First-principles data

gaseous MoH(CO)5 (name: pentacarbonylhydridomolybdenum) was studied in binary-encounter-Bethe (BEB) theory on Hartree-Fock orbitals with an ωB97M-V threshold (remark: not checked against measurements; its ionization threshold is unsure; Hartree-Fock's electronic state may differ from DFT's), where its total electron-impact ionization cross section at 70 eV equals 17.2 Å², its total electron-impact ionization cross section at 100 eV equals 17.6 Å², its total electron-impact ionization cross section at 200 eV equals 15.0 Å², its total electron-impact ionization cross section at 500 eV equals 9.31 Å² and its total electron-impact ionization cross section at 1000 eV equals 5.79 Å². Within binary-encounter-Bethe (BEB) theory on Hartree-Fock orbitals with an ωB97M-V threshold, gaseous PdH(acac) (name: (acetylacetonato)hydridopalladium) (remark: not checked against measurements; Hartree-Fock's electronic state may differ from DFT's) is found to have a total electron-impact ionization cross section at 70 eV of 18.8 Å², a total electron-impact ionization cross section at 100 eV of 18.9 Å², a total electron-impact ionization cross section at 200 eV of 15.7 Å², a total electron-impact ionization cross section at 500 eV of 9.60 Å² and a total electron-impact ionization cross section at 1000 eV of 5.92 Å². Within binary-encounter-Bethe (BEB) theory on Hartree-Fock orbitals with an ωB97M-V threshold, gaseous P2H4 (name: diphosphane) (remark: not checked against measurements) is found to have a total electron-impact ionization cross section at 70 eV of 8.81 Å², a total electron-impact ionization cross section at 100 eV of 8.14 Å², a total electron-impact ionization cross section at 200 eV of 5.97 Å², a total electron-impact ionization cross section at 500 eV of 3.29 Å² and a total electron-impact ionization cross section at 1000 eV of 1.94 Å². Within binary-encounter-Bethe (BEB) theory on Hartree-Fock orbitals with an ωB97M-V threshold, gaseous GeMe3(StBu) (name: (tert-butanethiolato)trimethylgermane) (remark: not checked against measurements) is found to have a total electron-impact ionization cross section at 70 eV of 26.4 Å², a total electron-impact ionization cross section at 100 eV of 25.4 Å², a total electron-impact ionization cross section at 200 eV of 19.7 Å², a total electron-impact ionization cross section at 500 eV of 11.3 Å² and a total electron-impact ionization cross section at 1000 eV of 6.81 Å². Within binary-encounter-Bethe (BEB) theory on Hartree-Fock orbitals with an ωB97M-V threshold, gaseous BeS (name: beryllium monosulfide) (remark: not checked against measurements) is found to have a total electron-impact ionization cross section at 70 eV of 7.04 Å², a total electron-impact ionization cross section at 100 eV of 6.33 Å², a total electron-impact ionization cross section at 200 eV of 4.51 Å², a total electron-impact ionization cross section at 500 eV of 2.44 Å² and a total electron-impact ionization cross section at 1000 eV of 1.43 Å². Within binary-encounter-Bethe (BEB) theory on Hartree-Fock orbitals with an ωB97M-V threshold, gaseous Mg(iPr)Cl (name: chloro(isopropyl)magnesium) (remark: not checked against measurements) is found to have a total electron-impact ionization cross section at 70 eV of 14.3 Å², a total electron-impact ionization cross section at 100 eV of 13.6 Å², a total electron-impact ionization cross section at 200 eV of 10.5 Å², a total electron-impact ionization cross section at 500 eV of 5.98 Å² and a total electron-impact ionization cross section at 1000 eV of 3.58 Å². gaseous InH3(PMe3) (name: trihydrido(trimethylphosphine)indium) was studied in binary-encounter-Bethe (BEB) theory on Hartree-Fock orbitals with an ωB97M-V threshold (remark: not checked against measurements), where its total electron-impact ionization cross section at 70 eV equals 17.3 Å², its total electron-impact ionization cross section at 100 eV equals 16.6 Å², its total electron-impact ionization cross section at 200 eV equals 13.1 Å², its total electron-impact ionization cross section at 500 eV equals 7.71 Å² and its total electron-impact ionization cross section at 1000 eV equals 4.69 Å². Within binary-encounter-Bethe (BEB) theory on Hartree-Fock orbitals with an ωB97M-V threshold, gaseous Pd(PF3)2 (name: bis(trifluorophosphine)palladium) (remark: not checked against measurements; Hartree-Fock's electronic state may differ from DFT's) is found to have a total electron-impact ionization cross section at 70 eV of 14.3 Å², a total electron-impact ionization cross section at 100 eV of 15.2 Å², a total electron-impact ionization cross section at 200 eV of 13.7 Å², a total electron-impact ionization cross section at 500 eV of 8.97 Å² and a total electron-impact ionization cross section at 1000 eV of 5.69 Å². gaseous Sb(SiH3)3 (name: tris(silyl)antimony) was studied in binary-encounter-Bethe (BEB) theory on Hartree-Fock orbitals with an ωB97M-V threshold (remark: not checked against measurements), where its total electron-impact ionization cross section at 70 eV equals 17.8 Å², its total electron-impact ionization cross section at 100 eV equals 16.2 Å², its total electron-impact ionization cross section at 200 eV equals 11.8 Å², its total electron-impact ionization cross section at 500 eV equals 6.43 Å² and its total electron-impact ionization cross section at 1000 eV equals 3.78 Å². gaseous SbMe2(iPr) (name: isopropyldimethylantimony) was studied in binary-encounter-Bethe (BEB) theory on Hartree-Fock orbitals with an ωB97M-V threshold (remark: not checked against measurements), where its total electron-impact ionization cross section at 70 eV equals 18.8 Å², its total electron-impact ionization cross section at 100 eV equals 18.0 Å², its total electron-impact ionization cross section at 200 eV equals 13.8 Å², its total electron-impact ionization cross section at 500 eV equals 7.90 Å² and its total electron-impact ionization cross section at 1000 eV equals 4.74 Å². gaseous AgBr (name: silver monobromide) was studied in binary-encounter-Bethe (BEB) theory on Hartree-Fock orbitals with an ωB97M-V threshold (remark: not checked against measurements; its ionization threshold is unsure; Hartree-Fock's electronic state may differ from DFT's), where its total electron-impact ionization cross section at 70 eV equals 9.81 Å², its total electron-impact ionization cross section at 100 eV equals 9.36 Å², its total electron-impact ionization cross section at 200 eV equals 7.38 Å², its total electron-impact ionization cross section at 500 eV equals 4.39 Å² and its total electron-impact ionization cross section at 1000 eV equals 2.69 Å². gaseous IrMeCl2 (name: dichloro(methyl)iridium) was studied in binary-encounter-Bethe (BEB) theory on Hartree-Fock orbitals with an ωB97M-V threshold (remark: not checked against measurements; Hartree-Fock's electronic state may differ from DFT's), where its total electron-impact ionization cross section at 70 eV equals 13.8 Å², its total electron-impact ionization cross section at 100 eV equals 13.5 Å², its total electron-impact ionization cross section at 200 eV equals 10.8 Å², its total electron-impact ionization cross section at 500 eV equals 6.35 Å² and its total electron-impact ionization cross section at 1000 eV equals 3.85 Å².